Calculations on Cl adatom on a bare Pt(111) slab (adsorbate loading of 0.94 per nm²) with r²SCAN+rVV10 (remark: the program warned about an electronic state) yield an adsorbate charge state from Bader charge analysis (net charge, electron gain negative) of -0.31 e, a change in work function on adsorption (ΔΦ) of -0.15 eV and an absolute value of the Hirshfeld magnetic moment on the adsorbate of 0.00 μB.
Calculations on atomic H adsorbed on Ru(0001) precovered with 1.3 dmpd per nm² (1.59 nm² cell, dmpd: 2,4-dimethylpentadienyl) with rev-vdW-DF2 yield a sum of net atomic Bader charges over the adsorbate of -0.26 e, a ΔΦ_ads of 0.00 eV and a highest harmonic wavenumber of the adsorbate of 1073 cm-1.
Calculations on N2 adsorbed on Si-terminated tetragonal MoSi2(112) precovered with 9.7 N per nm² (1.24 nm² cell) with rev-vdW-DF2 (remark: the surface itself rearranges; the layer has a lower arrangement that the search missed; may include a further rebuilding of the surface) yield a sum of net atomic Bader charges over the adsorbate of -0.01 e, a ΔΦ_ads of 0.01 eV and a highest harmonic wavenumber of the adsorbate of 2350 cm-1.
With r²SCAN+rVV10, we obtain for benzotriazole adsorbed on amorphous SiO2 with 4.1 F per nm² (coverage 0.69 × 10¹⁴ cm⁻², molecular state) (remark: one small patch, and a learned potential made the glass; the surface is metastable, as it has a lower form) an adsorbate charge state from Bader charge analysis (net charge, electron gain negative) of 0.05 e and a vacuum level shift upon adsorption of -0.46 eV.
Calculations on CHC adsorbed on Ir(211) precovered with 5.5 O per nm² (1.09 nm² cell) with rev-vdW-DF2 yield a sum of net atomic Bader charges over the adsorbate of -0.41 e, a ΔΦ_ads of -0.04 eV and a highest harmonic wavenumber of the adsorbate of 3013 cm-1.
Calculations on HCl adsorbed on fluorinated α-Al2O3(0001), with 15.3 bridging F per nm² (coverage 0.73 per nm², intact) with r²SCAN+rVV10 yield an adsorbate charge state from Bader charge analysis (net charge, electron gain negative) of 0.01 e and a vacuum level shift upon adsorption of 0.31 eV.
With rev-vdW-DF2, we obtain for CH₃NHCH₂/Rh(111) a sum of net atomic Bader charges over the adsorbate of 0.05 e, a change in work function due to adsorption of one adsorbate per 1.01 nm² of -1.02 eV and a highest harmonic wavenumber of the adsorbate of 3323 cm-1.
With rev-vdW-DF2, we obtain for SiH3SiH2 adsorbed on Si-terminated C54-TiSi2(111) precovered with 8.8 Si per nm² (1.36 nm² cell) a sum of net atomic Bader charges over the adsorbate of 0.20 e, a ΔΦ_ads of -0.26 eV and a highest harmonic wavenumber of the adsorbate of 2163 cm-1.
Calculations on HexSH adsorbed on hydroxylated monoclinic HfO2(-111), with 2.3 terminal OH and 2.3 bridging OH per nm² (coverage 0.76 per nm², intact) with r²SCAN+rVV10 yield an adsorbate charge state from Bader charge analysis (net charge, electron gain negative) of 0.05 e and a vacuum level shift upon adsorption of -0.46 eV.
Calculations on SiCl₂N(CH₃)₂ surface species on an WSi₂(112) slab (tetragonal, Si-terminated) with rev-vdW-DF2 yield a sum of net atomic Bader charges over the adsorbate of -0.50 e, a change in work function due to adsorption of one adsorbate per 1.24 nm² of -0.48 eV and a highest harmonic wavenumber of the adsorbate of 3049 cm-1.
Calculations on CH₃CC adsorbed on the Ni/Si termination of NiSi(111) with rev-vdW-DF2 yield a sum of net atomic Bader charges over the adsorbate of -2.00 e, a change in work function due to adsorption of one adsorbate per 1.16 nm² of -0.25 eV and a highest harmonic wavenumber of the adsorbate of 2994 cm-1.
Calculations on distorted cubic TaN(100), bare, with adsorbed O₂ (coverage 0.65 × 10¹⁴ cm⁻², molecular state) with r²SCAN+rVV10 (remark: the thin slab distorts; the surface is metastable, as it has a lower form; at best metastable, as a reacted form is lower in r2SCAN+rVV10) yield an adsorbate charge state from Bader charge analysis (net charge, electron gain negative) of -1.18 e, a change in work function on adsorption (ΔΦ) of 0.47 eV and an absolute value of the Hirshfeld magnetic moment on the adsorbate of 0.00 μB.
With rev-vdW-DF2, we obtain for Ti(HF)(NH)F adsorbed on the N/Ti termination of TiN(100) (remark: some starts fell apart, so it may be short-lived) a sum of net atomic Bader charges over the adsorbate of -0.37 e, a change in work function due to adsorption of one adsorbate per 1.07 nm² of 0.47 eV and a highest harmonic wavenumber of the adsorbate of 3435 cm-1.
With r²SCAN+rVV10, we obtain for CHF3 adsorbed on bare Ge(100), with buckled dimers (p(2×2)) (coverage 0.78 per nm², intact) an adsorbate charge state from Bader charge analysis (net charge, electron gain negative) of -0.05 e and a vacuum level shift upon adsorption of -0.18 eV.
With r²SCAN+rVV10, we obtain for Si₀.₅Ge₀.₅(100) with OH on each dimer's Si and H on its Ge, on alternate sides of the row, with adsorbed CH₄ (coverage 0.82 × 10¹⁴ cm⁻², molecular state) (remark: one random arrangement of the alloy) an adsorbate charge state from Bader charge analysis (net charge, electron gain negative) of 0.00 e and a vacuum level shift upon adsorption of 0.03 eV.
Calculations on CO adsorbed on the Mo(110) surface with 8.9 preadsorbed CO per nm² (in-plane cell area 1.12 nm²) with rev-vdW-DF2 yield a sum of net atomic Bader charges over the adsorbate of -0.88 e, a ΔΦ_ads of 0.11 eV and a highest harmonic wavenumber of the adsorbate of 1453 cm-1.
With r²SCAN+rVV10, we obtain for adsorption structure of SiCl₄ on bare, non-hydroxylated β-Si₃N₄(0001) (coverage 0.67 × 10¹⁴ cm⁻², molecular state) (remark: the surface is metastable, as it has a lower form; at best metastable, as a reacted form is lower in r2SCAN+rVV10) an adsorbate charge state from Bader charge analysis (net charge, electron gain negative) of -0.01 e and a vacuum level shift upon adsorption of -0.50 eV.
With r²SCAN+rVV10, we obtain for SiH2(NMe2)2 adsorbed on Si(100)-(2×1), with one H on each dimer atom (coverage 0.85 per nm², intact) an adsorbate charge state from Bader charge analysis (net charge, electron gain negative) of -0.01 e and a vacuum level shift upon adsorption of -0.30 eV.
Calculations on SiH3(NEt2) adsorbed on bare Co(0001) (coverage 1.19 × 10¹⁴ cm⁻², molecular state) with r²SCAN+rVV10 (remark: partly dissociated, with a bond stretched by over 18%; at best metastable, as a reacted form is lower in r2SCAN+rVV10) yield an adsorbate charge state from Bader charge analysis (net charge, electron gain negative) of -0.14 e, a change in work function on adsorption (ΔΦ) of -1.35 eV and an absolute value of the Hirshfeld magnetic moment on the adsorbate of 0.08 μB.
With rev-vdW-DF2, we obtain for AlHI adsorbed on the Al/Ir termination of IrAl(110) (remark: a bond is so stretched that an adsorbate may be little more than its pieces; some starts fell apart, so it may be short-lived) a sum of net atomic Bader charges over the adsorbate of 0.99 e, a change in work function due to adsorption of one adsorbate per 1.02 nm² of -0.05 eV and a highest harmonic wavenumber of the adsorbate of 1960 cm-1.
Calculations on HCl on rutile TiO₂(110) with a chlorinated surface of 2.6 terminal and 2.6 bridging Cl per nm² (coverage 0.87 × 10¹⁴ cm⁻², molecular state) with r²SCAN+rVV10 yield an adsorbate charge state from Bader charge analysis (net charge, electron gain negative) of -0.03 e and a vacuum level shift upon adsorption of -0.04 eV.
With r²SCAN+rVV10, we obtain for GaMe3 adsorbed on hydroxylated monoclinic ZrO2(-111), with 4.5 bridging OH per nm² (coverage 0.75 per nm², intact) (remark: a bond of the surface opens) an adsorbate charge state from Bader charge analysis (net charge, electron gain negative) of -0.05 e and a vacuum level shift upon adsorption of 0.49 eV.
With rev-vdW-DF2, we obtain for Al(acac) adsorbed on Al-terminated θ-CuAl2(001) (acac: acetylacetonate) (remark: the surface itself rearranges) a sum of net atomic Bader charges over the adsorbate of -1.74 e, a change in work function due to adsorption of one adsorbate per 1.46 nm² of -0.43 eV and a highest harmonic wavenumber of the adsorbate of 3064 cm-1.
With r²SCAN+rVV10, we obtain for phenol adsorbed on bare CoSi2(111), ending in a Si-Co-Si trilayer (coverage 0.91 × 10¹⁴ cm⁻², molecular state) an adsorbate charge state from Bader charge analysis (net charge, electron gain negative) of -1.14 e and a change in work function on adsorption (ΔΦ) of -0.68 eV.
With rev-vdW-DF2, we obtain for cyclic CH₂CH₂CH₂CHCH₂CH₂CHCH adsorbed on the Cu(111) surface a sum of net atomic Bader charges over the adsorbate of -0.22 e, a change in work function due to adsorption of one adsorbate per 0.9 nm² of -0.90 eV and a highest harmonic wavenumber of the adsorbate of 2990 cm-1.
With rev-vdW-DF2, we obtain for CH₂N adsorbed on the Al-terminated (110) surface of γ-TiAl a sum of net atomic Bader charges over the adsorbate of -1.96 e, a change in work function due to adsorption of one adsorbate per 1.37 nm² of -0.07 eV and a highest harmonic wavenumber of the adsorbate of 2974 cm-1.
Calculations on Mo(CO)₆/RuAl(110), clean surface (coverage 1.00 × 10¹⁴ cm⁻², molecular state) with r²SCAN+rVV10 (remark: at best metastable, as a reacted form is lower in r2SCAN+rVV10) yield an adsorbate charge state from Bader charge analysis (net charge, electron gain negative) of -2.11 e and a change in work function on adsorption (ΔΦ) of 0.54 eV.
With r²SCAN+rVV10, we obtain for AlCl₃ adsorbed on the hydroxylated (0001) surface of wurtzite ZnO with 5.6 bridging OH per nm² (coverage 0.92 × 10¹⁴ cm⁻², molecular state) (remark: partly dissociated, with a bond stretched by over 18%; the slab has an unscreened polarization field; at best metastable, as a reacted form is lower in r2SCAN+rVV10; a bond of the surface opens) an adsorbate charge state from Bader charge analysis (net charge, electron gain negative) of 0.16 e and a vacuum level shift upon adsorption of 2.37 eV.
Calculations on MoHCp adsorbed on Mo/N-terminated β-Mo2N(001) with rev-vdW-DF2 yield a sum of net atomic Bader charges over the adsorbate of -0.26 e, a change in work function due to adsorption of one adsorbate per 1.08 nm² of -0.37 eV and a highest harmonic wavenumber of the adsorbate of 3154 cm-1.
Calculations on PH2 adsorbed on Si-terminated MnP-type RhSi(011) (axes b < a < c) with rev-vdW-DF2 yield a sum of net atomic Bader charges over the adsorbate of 0.07 e, a change in work function due to adsorption of one adsorbate per 1.58 nm² of -0.21 eV and a highest harmonic wavenumber of the adsorbate of 2327 cm-1.
Calculations on HfCp2Me2 adsorbed on bare W(110) (coverage 0.88 per nm², intact) with r²SCAN+rVV10 (remark: partly dissociated, with a bond stretched by over 18%; at best metastable, as a reacted form is lower in r2SCAN+rVV10) yield an adsorbate charge state from Bader charge analysis (net charge, electron gain negative) of -1.54 e and a change in work function on adsorption (ΔΦ) of -1.57 eV.
With rev-vdW-DF2, we obtain for CH₃NC adsorbate on Ru/Si-terminated RuSi(110) in the CsCl structure a sum of net atomic Bader charges over the adsorbate of -0.03 e, a change in work function due to adsorption of one adsorbate per 0.97 nm² of -1.37 eV and a highest harmonic wavenumber of the adsorbate of 3010 cm-1.